| crystal | system | theory | remark | result |
|---|---|---|---|---|
| wurtzite AlN co-doped with Ca (12.5% of cation sites) and Si (12.5% of cation sites) | zero external stress, single Al36Ca6Si6N48 SQS cell, lowest-lying free (unconstrained) switching path found, 48-f.u. cell | HSE06 on r2SCAN+rVV10 geometries | - | computed energy gap (at the transition state) 3.78 eV |
| polar Pca2₁ phase of Hf0.5Zr0.5O2 with 6.25 cat.% Ti | -1% biaxial strain relative to the polar phase's (001) plane, lowest-energy orientation for this phase, one Hf15Zr15Ti2O64 SQS cell | HSE06 on r2SCAN+rVV10 geometries | not checked against measurements | computed energy gap (counting any defect levels) 4.71 eV |
| HfO2:(La,Mo) in the polar Pca2₁ phase, on 12.5% and 6.25% of cation sites respectively | zero external stress, single Hf26La4Mo2O64 SQS cell, lowest-lying free (unconstrained) switching path found, 32-f.u. cell | HSE06 on r2SCAN+rVV10 geometries | - | computed energy gap (at the transition state) 3.29 eV |
| perovskite CaHfO3 | (111) film at -2% biaxial strain, space group P21/c | DD-PBE0 on r2SCAN+rVV10 geometries | not checked against measurements | computed energy gap 6.62 eV |
| hexagonal wurtzite GaN having Zn on 18.8% of its cation sites and compensating vacancies on 6.25% of its N sites | fully relaxed, single Ga39Zn9N45 SQS | DFT-HSE06 | this method missed its lab check | computed energy gap (counting any defect levels) 1.72 eV |
| aluminum-doped ZrO2 in the polar Pca2_1 phase, Al on 6.25% of cation sites with compensating V_O on 1.56% of O sites | (001) epitaxial film, biaxial strain of -3%, alloy modelled by one Zr30Al2O63 SQS, spatially uniform switching via a tetragonal structure | HSE06 on r2SCAN+rVV10 geometries | - | computed energy gap (at the transition state) 5.22 eV |
| polar orthorhombic (Pca21) ZrO2 with La on 12.5% of the cation sites and compensating vacancies on 3.12% of the O sites, with the dopants filling adjacent cation planes in turn, normal to the polar phase's a axis | stress-free, Zr28La4O62 cell | DFT-HSE06 | not checked against measurements; the polar phase is strongly distorted; a more distorted form of the stress-free polar phase is lower | computed energy gap (counting any defect levels) 5.33 eV |
| 180° polarization domain wall with (100) as its wall plane in ferroelectric tetragonal PbTiO3 | under +1% biaxial strain in the plane normal to the polar axis | HSE06 on r2SCAN+rVV10 geometries | not checked against measurements | computed energy gap (of a single domain, on the supercell's k-mesh) 2.90 eV; computed energy gap (with the walls, on the supercell's k-mesh) 2.98 eV; valence band maximum referenced to the monodomain VBM -0.05 eV; ΔEc relative to a single domain 0.03 eV |